Computed values

ordered Mg₀.₅Zn₀.₅Se (R3m), (11-20) facet, 6.1 Å thick film by LDA (remark: doubtful: it includes the strain energy of another functional's geometry) → specific surface energy 0.6 J/m2
TiGeSi (Fdd2), (100) facet, 6.2 Å thick film by PBE → specific surface energy 1.8 J/m2
rutile germanium dioxide, (100) facet, 6.6 Å thick film by PBE+D3 (remark: doubtful: it includes the strain energy of another functional's geometry) → specific surface energy 1.1 J/m2
TaTe4 (P4/mcc), (110) surface, 9.2 Å film by PBEsol → specific surface energy 0.2 J/m2
hcp indium, (0001) facet, 10.5 Å thick film by LDA (remark: doubtful: it includes the strain energy of another functional's geometry) → specific surface energy 0.5 J/m2 [measured: In (I4/mmm): mean surface energy = 0.63 J/m² (generally measured just below melting point)]
MnP-type nickel monosilicide (Pnma), (100) facet, 7.8 Å thick film by SevenNet-l3i5 (machine-learned potential) → specific surface energy 1.9 J/m2
ordered HfTa₀.₅Nb₀.₅C₂ (C2/m), (010) facet, 4.8 Å thick film by r2SCAN (remark: doubtful: it includes the strain energy of another functional's geometry) → specific surface energy 3.8 J/m2
ordered Sc₀.₆Ga₀.₄N (C2/m), (100) facet, 13.5 Å thick film by r2SCAN (remark: doubtful: it includes the strain energy of another functional's geometry) → specific surface energy 2.8 J/m2
C54 titanium digermanide (Fddd), (010) facet, 4.3 Å thick film by PET-OMat-S (machine-learned potential) → specific surface energy 1.4 J/m2
δ′-niobium nitride (P6₃/mmc), (10-10) facet, 10.2 Å thick film by MACE-MPA-0 (machine-learned potential) → specific surface energy 1.7 J/m2
Ga5N2P2As (R3m), (11-20) surface, 3.6 Å film by PET-OMAD-S (machine-learned potential) → specific surface energy 0.4 J/m2
yttrium nickel borocarbide (I4/mmm), (100) facet, 3.5 Å thick film by PBEsol → specific surface energy 2.4 J/m2
NaCuCl₂ (sodium copper chloride) (P3m1), (11-20) facet, 6.1 Å thick film by r²SCAN+D3(BJ) → specific surface energy 0.2 J/m2
In3P2As (P3m1), (11-20) surface, 6.3 Å film by PBE+D3 (remark: doubtful: it includes the strain energy of another functional's geometry) → specific surface energy 0.7 J/m2
ordered Sc₀.₈In₀.₂N (C2/m), (100) facet, 13.8 Å thick film by PET-MAD-S 1.6 (machine-learned potential) → specific surface energy 3.5 J/m2
Cu2NiSn (Cmcm), (001) surface, 8.7 Å film by RPBE (remark: doubtful: it includes the strain energy of another functional's geometry) → specific surface energy 0.8 J/m2
AgReO4 (I41/a), (001) surface, 14.5 Å film by MACE-MPA-0 (machine-learned potential) → specific surface energy 0.3 J/m2
AgTlSe (silver thallium selenide) (Pnma), (010) facet, 4.7 Å thick film by PBE → specific surface energy 0.2 J/m2
ordered Mg₀.₂₅Cd₀.₇₅S₀.₂₅Se₀.₇₅ (R3m), (11-20) facet, 8.5 Å thick film by SevenNet-l3i5 (machine-learned potential) → specific surface energy 0.3 J/m2
titanium dioxide(B), (001) facet, 6.3 Å thick film by LDA (remark: doubtful: it includes the strain energy of another functional's geometry) → specific surface energy 0.9 J/m2 [measured: TiO2 (rutile, P42/mnm): mean surface energy = 2.2 J/m² (surface enthalpy)]
B3 aluminum arsenide, (110) facet, 10.0 Å thick film by r²SCAN+D3(BJ) → specific surface energy 1.0 J/m2
intermetallic ScHfCu₂ (P4/mmm), (110) facet, 6.8 Å thick film by PBE (remark: doubtful: it includes the strain energy of another functional's geometry) → specific surface energy 1.5 J/m2
Ir₂ZnSi₂ (iridium zinc silicide) (P-3m1), (0001) facet, 11.0 Å thick film by PBE → specific surface energy 1.3 J/m2
intermetallic CoAuAl₃ (P3m1), (11-20) facet, 4.1 Å thick film by EAM (force field) → specific surface energy 1.0 J/m2
Ga₃As₂Sb (I-4m2), (100) facet, 6.2 Å thick film by r²SCAN+D3(BJ) (remark: doubtful: it includes the strain energy of another functional's geometry) → specific surface energy 0.8 J/m2
cobalt distannide (I4/mcm), (101) facet, 6.1 Å thick film by r2SCAN → specific surface energy 0.8 J/m2
intermetallic Ti₂TaW₃ (P3m1), (11-20) facet, 6.7 Å thick film by EAM (force field) → specific surface energy 2.0 J/m2
chalcopyrite copper gallium telluride, (110) facet, 6.5 Å thick film by PET-OMAD-S (machine-learned potential) → specific surface energy 0.3 J/m2
rubidium hexafluorostannate (P-3m1), (10-10) facet, 10.7 Å thick film by PBE → specific surface energy 0.2 J/m2
strontium zirconate (Pnma), (100) facet, 5.8 Å thick film by PW91 (remark: doubtful: it includes the strain energy of another functional's geometry) → specific surface energy 1.2 J/m2
SrBiO₂I (Cmcm), (100) facet, 5.9 Å thick film by PBEsol → specific surface energy 0.7 J/m2
B11 ZrAg, (001) facet, 13.1 Å thick film by r2SCAN (remark: doubtful: it includes the strain energy of another functional's geometry) → specific surface energy 2.5 J/m2